Simulation summary

When the Ce-Ga compound CeGa2 (space group P6/mmm) is calculated with DFT (PBEsol), the DOS within ~0.2 eV of E_F is 2.572 states/eV per atom, the mean Fermi velocity ⟨v_F⟩ is 0.813 10⁵ m/s, the spin polarisation in the vicinity of the Fermi level is 68.46 % and the largest on-site spin moment is 0.494 Bohr magnetons. We ran DFT (LDA) on a (001)-oriented slab of Ti-Rh compound Ti2Rh3 (thickness of about 8 Å, with substitution of the outermost Rh by Co) and found that its DOS within ~0.2 eV of E_F is 1.115 states/eV per atom and its largest on-site spin moment is 0.000 Bohr magnetons. When Nb4W5 (space group I4/mmm) is calculated with HISS, the DOS within ~0.2 eV of E_F is 0.536 states/eV per atom. When the (101) surface of U2O2Te (space group I4/mmm) (11.1 Å film) is calculated with PBEsol+SOC (remark: doubtful), the DOS within ~0.2 eV of E_F is 1.792 states/eV per atom. We ran hybrid DFT (HSE06) on the (110) surface plane of Y-Sc-Pd compound YSc4Pd5 (space group P4/mmm) (thickness t = 4.7 Å) and found that its DOS within ~0.2 eV of E_F is 0.582 states/eV per atom. We ran AM05 on the (11-20) surface plane of platinum palladium germanide Pt2PdGe4 (space group R-3m) (thickness t = 6.0 Å) and found that its DOS within ~0.2 eV of E_F is 0.467 states/eV per atom. We ran DFT (r2SCAN) on the Co-In compound Co2In3 (space group P-3m1) and found that its DOS within ~0.2 eV of E_F is 0.580 states/eV per atom, its spin polarisation in the vicinity of the Fermi level is -52.27 % and its largest on-site spin moment is 1.221 Bohr magnetons. We ran DFT (LDA) on a (110)-oriented slab of W-Ir compound WIr (~8 Å slab cut parallel to {100} of the cubic parent structure, with Co occupying the outermost Ir sites) and found that its DOS within ~0.2 eV of E_F is 1.196 states/eV per atom and its largest on-site spin moment is 0.006 Bohr magnetons. We ran DFT (LDA) on the (100) surface plane of Ba-Mg-Cu compound BaMgCu (space group P4/nmm) (thickness t = 4.3 Å) and found that its DOS within ~0.2 eV of E_F is 0.911 states/eV per atom. We ran HSEsol on the Ru-Fe-Ir compound RuFeIr3 (space group C2/m) and found that its DOS within ~0.2 eV of E_F is 0.608 states/eV per atom, its spin polarisation in the vicinity of the Fermi level is -2.24 % and its largest on-site spin moment is 3.419 Bohr magnetons. When the Ti-Fe-Pt compound TiFePt2 (space group I4/mmm) is calculated with DFT (PBEsol), the DOS within ~0.2 eV of E_F is 0.605 states/eV per atom, the mean Fermi velocity ⟨v_F⟩ is 4.129 10⁵ m/s, the spin polarisation in the vicinity of the Fermi level is -30.91 %, the G_Hill is 121.9 GPa, the Young's modulus (Voigt–Reuss–Hill average) is 311.2 GPa and the C11 is 333.7 GPa. We ran DFT (r2SCAN) on the MnP-type nickel germanide (001) surface (thickness t = 8.6 Å) and found that its DOS within ~0.2 eV of E_F is 0.445 states/eV per atom. When the (0001) surface plane of rhodium palladium arsenide RhPd3As8 (space group R-3) (thickness t = 3.5 Å) is calculated with DFT (PBEsol), the DOS within ~0.2 eV of E_F is 0.423 states/eV per atom. We ran HISS on the Ag-Al compound Ag4Al3 (space group Cm) and found that its DOS within ~0.2 eV of E_F is 0.255 states/eV per atom. We ran DFT (PBEsol) on the (100) surface plane of Mg-Y-Sc compound MgYSc (space group P4/nmm) (thickness t = 5.0 Å) and found that its DOS within ~0.2 eV of E_F is 1.724 states/eV per atom. When an atomically thin sheet of CoTeI (space group Pmmn) (2 monolayers) is calculated with r2SCAN+rVV10, the DOS within ~0.2 eV of E_F is 0.326 states/eV per atom.